Computed values

MnFe2Co2Ni7 [P2/m, No. 10] | MACE-MPA-0 (machine-learned potential) | arithmetic mean of the Voigt and Reuss shear moduli: 99.01 GPa | E_VRH: 253.7 GPa | ω_max(Γ) of the simulation cell: 265.9 1/cm | formation energy referenced to the P2/m phases of Mn3Co2Ni7 and Fe3Co2Ni7: 4.284 meV/atom | isotropic Poisson ratio (VRH): 0.281 | polycrystalline longitudinal sound velocity: 6.170 km/s
ordered GaSe0.75S0.25 [Cm, No. 8], atomically thin sheet, 2-layer | DFT-LDA (remark: doubtful) | conduction band minimum below the vacuum level: 4.0 eV
SnBiSbTe4 [R3m, No. 160], atomically thin sheet, 1-layer | rev-vdW-DF2 | theoretical smallest valence-to-conduction band gap at the same k-point: 0.873 eV
InGa3Al2N6 [P3m1, No. 156], neutral vacant N site (Va_N) (site 4 of 6), 36-atom supercell, referenced to the pure elements | DFT (PBE) | formation energy E_f: 3.8 eV
ordered W0.25Mo0.75S1.5Se0.5 [Cm, No. 8], neutral vacant S site (Va_S) (site 5 of 6), 24-atom supercell, referenced to the pure elements | MACE-MPA-0 (machine-learned potential) (remark: doubtful: it includes the strain energy of another functional's geometry) | formation energy E_f: 2.4 eV
Ga2AlAs2Sb [Cm, No. 8], (0 1 0) slab, 4.2 Å thick film | DFT-LDA | theoretical smallest valence-to-conduction band gap at the same k-point: 1.570 eV
ordered Hf0.25Zr0.25Ti0.5O2 [P2, No. 3] | r2SCAN meta-GGA | cell length a: 4.892 Å | b lattice parameter: 5.173 Å | cell length c: 5.030 Å
NbVN2 [P-6m2, No. 187], (11-20) slab, 8.6 Å thick film | DFT (PBEsol) | work function: 4.0 eV
MoAlSi [P3_212, No. 153] | DFT (PBE) | enthalpy of formation: -0.4 eV/atom
KLaZrTiO6 [I-4] | AM05 (remark: doubtful: the cell and its end members may not have kept one structure) | formation energy referenced to the I-42m phases of KLaZr2O6 and KLaTi2O6: 11.56 meV/atom
ordered Al1.5Ga0.5NAs [Cmm2, No. 35] | DFT (PBE) | ρ: 4.179 g/cm^3 | average distance from each atom to its closest neighbor: 2.108 Å | cell length a: 7.024 Å | b lattice parameter: 7.270 Å | cell length c: 5.112 Å | Al–neighbour distance averaged over the 2 closest atoms: 1.984 Å
Sr (strontium) [Im-3m, No. 229], (1 1 0) slab, 16.5 Å thick film | DFT-LDA | work function: 1.3 eV [experimental value: Sr (Fm-3m): work function 2.7403 eV (effective Richardson-Dushman value, from emission slope, thermionic emission)]